Calculations on the reaction Al* + TiF4(g) → [1 Ti in Al's place, with 1 F adsorbed]* + AlF3(g) at a top Al atom (originally bonded to 3 O) on clean (0001)-oriented α-Al2O3 slab (lateral cell area of 1.37 nm²) with r2SCAN+rVV10 (remark: not checked against measurements) yield a ΔE_conv of -0.56 eV.

Calculations on the reaction Zn* + BBr3(g) → [1 B in Zn's place, with 1 Br adsorbed]* + ZnBr2(g) at a top Zn atom (originally bonded to 3 O) on wurtzite-type ZnO(10-10), clean surface (lateral cell area of 1.34 nm²) with HSE06-D3(BJ)//r2SCAN+rVV10 (remark: not checked against measurements) yield a ΔE_conv of -3.94 eV.

With r2SCAN+rVV10, we obtain for the reaction Hf* + MoF6(g) → [1 Mo in Hf's place, with 2 F adsorbed]* + HfF4(g) at a top Hf atom (originally bonded to 6 O) on bare monoclinic HfO2(-111) (1.31 nm² cell) (remark: not checked against measurements) a ΔE_conv of -2.15 eV.

Calculations on the reaction Mg* + WF6(g) → [1 W in Mg's place, with 4 F adsorbed]* + MgF2(g) at a top Mg atom (originally bonded to 5 O) on MgO(100) at zero adsorbate coverage (lateral cell area of 1.41 nm²) with ωB97M-V//r2SCAN+rVV10 (remark: not checked against measurements; the new atom lies far from the old one's site) yield a ΔE_conv of -0.97 eV.

With RPBE//r2SCAN+rVV10, we obtain for the reaction Ti* + 2 Al(CH3)3(g) → [2 Al in Ti's place, with 2 CH3 adsorbed]* + Ti(CH3)4(g) at a top Ti atom (originally bonded to 5 O) on pristine anatase TiO2(101) (lateral cell area of 1.55 nm²) (remark: not checked against measurements; a state may be metastable) a ΔE_conv of -0.02 eV.

Calculations on the reaction Zr* + TaF5(g) → [1 Ta in Zr's place, with 1 F adsorbed]* + ZrF4(g) at a top Zr atom (originally bonded to 6 O) on bare monoclinic ZrO2(-111) (1.33 nm² cell) with RPBE//r2SCAN+rVV10 (remark: not checked against measurements) yield a ΔE_conv of -0.48 eV.